DFT results

FeSb(11-20) surface (P63/mmc, hexagonal), film 4.0 angstroms in thickness
functional: GGA-PBE
E_surf: 0.9 J m-2

wurtzite AlP (P63mc), (10-10) surface, 16.7 Å film
functional: PET-MAD-S 1.6+D3(BJ) (machine-learned potential)
E_surf: 1.1 J m-2

Cu2Pt(110) surface (Immm, orthorhombic), film 10.9 angstroms in thickness
functional: MEAM (force field)
E_surf: 1.5 J m-2

ordered Hf0.5Zr0.5O2(100) surface (Pmmn, orthorhombic), film 5.4 angstroms in thickness
functional: MACE-MPA-0 (machine-learned potential)
E_surf: 1.6 J m-2

orthorhombic NiSi(001) surface (Pnma, orthorhombic), film 5.5 angstroms in thickness
functional: RPBE
remark: doubtful: it includes the strain energy of another functional's geometry
E_surf: 1.9 J m-2

HfTiN2 (P4/nmm), (100) surface, 7.8 Å film
functional: SCAN
remark: doubtful: it includes the strain energy of another functional's geometry
E_surf: 2.8 J m-2

ordered In0.6Ga0.4As(100) surface (I-4m2, tetragonal), film 8.5 angstroms in thickness
functional: LAK
remark: doubtful: it includes the strain energy of another functional's geometry
E_surf: 0.6 J m-2

BiHfPd(110) surface (I4mm, tetragonal), film 7.2 angstroms in thickness
functional: r2SCAN+SOC
remark: doubtful: it includes the strain energy of another functional's geometry
E_surf: 1.0 J m-2

rock-salt CNb(001) surface, film 4.5 angstroms in thickness
functional: GGA-PBE
E_surf: 1.5 J m-2
experiment: CNb (Fm-3m): mean surface energy = 2.35 J/m²

cubic CZr(001) surface, film 7.1 angstroms in thickness
functional: LDA
remark: doubtful: it includes the strain energy of another functional's geometry
E_surf: 2.1 J m-2
experiment: CZr (Fm-3m): mean surface energy = 0.9 J/m²

MoN2Ru(11-20) surface (P63/mmc, hexagonal), film 7.2 angstroms in thickness
functional: GGA-PBE
E_surf: 1.6 J m-2

fcc Au(110) surface, film 17.3 angstroms in thickness
functional: PW91
remark: doubtful: it includes the strain energy of another functional's geometry
E_surf: 0.9 J m-2
experiment: Au (fcc, Fm-3m): mean surface energy = 1.4 J/m²

Heusler Co2FeGe(110) surface (Fm-3m, cubic), film 8.0 angstroms in thickness
functional: revPBE
remark: doubtful: it includes the strain energy of another functional's geometry
E_surf: 1.4 J m-2

costibite CoSSb(100) surface, film 5.4 angstroms in thickness
functional: r²SCAN
remark: doubtful: it includes the strain energy of another functional's geometry
E_surf: 1.2 J m-2

rock-salt CdS(110) surface (Fm-3m, cubic), film 5.7 angstroms in thickness
functional: LDA
remark: doubtful: it includes the strain energy of another functional's geometry
E_surf: 0.9 J m-2

In2GaP3 (Imm2), (010) surface, 18.2 Å film
functional: r²SCAN
E_surf: 0.8 J m-2

Al2Pd(111) surface (Fm-3m, cubic), film 17.2 angstroms in thickness
functional: EAM (force field)
E_surf: 0.9 J m-2

ordered In0.5Al0.5N(110) surface (I-42d, tetragonal), film 6.7 angstroms in thickness
functional: GGA-PBEsol
remark: doubtful: it includes the strain energy of another functional's geometry
E_surf: 1.9 J m-2

WGeSi (I4mm), (110) surface, 9.2 Å film
functional: GGA-PBE
remark: doubtful: it includes the strain energy of another functional's geometry
E_surf: 2.0 J m-2

In3Ga3Sb2As4 (Cm), (010) surface, 19.2 Å film
functional: r2SCAN+SOC
remark: doubtful: it includes the strain energy of another functional's geometry
E_surf: 0.6 J m-2

chalcopyrite As2CdGe(110) surface (I-42d, tetragonal), film 4.2 angstroms in thickness
functional: r²SCAN
E_surf: 0.5 J m-2

CoNiB (Ima2), (010) surface, 4.9 Å film
functional: GGA-PBEsol
E_surf: 3.2 J m-2

GaInO3(0001) surface (R-3, rhombohedral), film 9.5 angstroms in thickness
functional: GGA-PBEsol
remark: doubtful: it includes the strain energy of another functional's geometry
E_surf: 1.1 J m-2

ordered ZnSe0.5Te0.5(11-20) surface (P3m1, trigonal), film 6.2 angstroms in thickness
functional: GGA-PBE
remark: doubtful: it includes the strain energy of another functional's geometry
E_surf: 0.2 J m-2

ordered Mg0.75Zn0.25O(110) surface (P4/mmm, tetragonal), film 6.4 angstroms in thickness
functional: rigid-ion Morse (force field)
E_surf: 1.1 J m-2

β-cristobalite O2Si(110) surface (I-42d, tetragonal), film 12.5 angstroms in thickness
functional: r²SCAN
remark: doubtful: it includes the strain energy of another functional's geometry
E_surf: 2.1 J m-2
experiment: O2Si (amorphous): mean surface energy = 0.27 J/m² (surface enthalpy)

Pd2Au (Cmcm), (001) surface, 9.9 Å film
functional: EAM (force field)
E_surf: 1.4 J m-2

Nb (Im-3m), (110) surface, 18.5 Å film
functional: SevenNet-l3i5 (machine-learned potential)
E_surf: 2.0 J m-2
experiment: Nb (Im-3m): mean surface energy = 2.1 J/m² (high temperature, near melting point)

bromellite (BeO), (10-10) face, film 18.7 angstroms in thickness
functional: PW91
remark: doubtful: it includes the strain energy of another functional's geometry
E_surf: 1.3 J m-2

Ga2NbSb2Sc(010) surface (Amm2, orthorhombic), film 3.9 angstroms in thickness
functional: GGA-PBEsol
E_surf: 1.2 J m-2

TiRuO4 (P-421m), (100) surface, 9.3 Å film
functional: r²SCAN
E_surf: 1.4 J m-2

Au3In(100) surface (Pmmn, orthorhombic), film 4.7 angstroms in thickness
functional: GGA-PBEsol
E_surf: 0.8 J m-2